First-principles data

1. monoclinic WHgZnO4 [Cc, #9]: mTASK electron effective mass 0.77 m_e
2. monoclinic ordered Cd0.6Zn0.4Se0.6S0.2Te0.2 [Cm, #8]: GGA-PBEsol electron effective mass 0.07 m_e
3. trigonal Zn2HgCd3Te6 [P3m1, #156]: GGA-PBEsol electron effective mass 0.04 m_e
4. monoclinic GaAuSe2O8 [C2/m, #12]: HLE16 electron effective mass 0.63 m_e
5. RbHg2InSe4 [I222]: vdW-DF3-opt2 electron effective mass 0.25 m_e
6. monoclinic Pt2SnTiS7Te [Cm, #8]: r²SCAN electron effective mass 0.38 m_e
7. trigonal ordered Mg0.5Hg0.5Se0.75Te0.25 [P3m1, #156]: r2SCAN+rVV10 electron effective mass 0.06 m_e
8. rhombohedral ordered Cd0.4Hg0.4Zn0.2S [R3m, #160]: r²SCAN electron effective mass 0.09 m_e
9. tetragonal KRbO [P42/mmc, #131]: MS-B86bl electron effective mass 0.39 m_e
10. orthorhombic Li4RbCsF6 [Cmmm, #65]: HSE electron effective mass 0.56 m_e
11. tetragonal SnLaNaO4 [P4/nmm, #129]: r²SCAN electron effective mass 0.43 m_e
12. rhombohedral AlGa3B3N7 [R3m, #160]: GGA-PBEsol electron effective mass 0.43 m_e
13. tetragonal Na2Ca2SbBi [P4mm, #99]: HSE (remark: doubtful) electron effective mass 0.41 m_e
14. Ca3SnS4 [P4/mmm]: TASK electron effective mass 0.17 m_e
15. tetragonal ordered Sr0.5Ca0.5WO4 [I-4, #82]: GGA-PBEsol (remark: doubtful) electron effective mass 3.32 m_e
16. triclinic ordered In0.25Ga0.75TeI [P1, #1]: HSE06+D3(BJ) electron effective mass 0.39 m_e
17. MgCdIn4O8 [F-43m]: GGA-PBEsol electron effective mass 0.20 m_e
18. BaSrI3Cl [R3m]: GGA-PBEsol electron effective mass 0.63 m_e
19. trigonal HfSi4C5 [P3m1, #156]: optB88-vdW electron effective mass 0.88 m_e
20. tetragonal Hf2Sc2O5Se2 [I4/mmm, #139]: r²SCAN electron effective mass 0.63 m_e
21. MgP2 [I4122]: HLE17 electron effective mass 0.30 m_e
22. trigonal Ag2TeI6 [P-31m, #162]: r2SCAN+D3(BJ) (remark: doubtful) electron effective mass 0.55 m_e
23. Li2PbSe2 [P-3m1]: GGA-PBEsol electron effective mass 0.23 m_e
24. BeCd3S2Te2 [R3m]: SCAN electron effective mass 0.13 m_e
25. Ge6S5Se [C2/m]: HLE17 (remark: doubtful) electron effective mass 0.19 m_e
26. orthorhombic In3PAs2 [Cmc21, #36]: r²SCAN electron effective mass 0.03 m_e
27. monoclinic CdMg2TeSe2 [P21, #4]: r2SCAN+D3(BJ)-ATM electron effective mass 0.19 m_e
28. GaGeO3 [P-31m]: LDA electron effective mass 0.29 m_e
29. orthorhombic SnSi5 [Imm2, #44]: r²SCAN (remark: doubtful) electron effective mass 0.26 m_e
30. tetragonal Al2CaTe4 [I422, #97]: HSE electron effective mass 0.28 m_e
31. tetragonal ordered In0.4Ga0.2Al0.4Sb [I-4m2, #119]: GGA-PBEsol (remark: doubtful: the gap is so narrow that the bands may be inverted) electron effective mass 0.02 m_e
32. tetragonal In2BeSiN4 [I-42m, #121]: GGA-PBEsol electron effective mass 0.19 m_e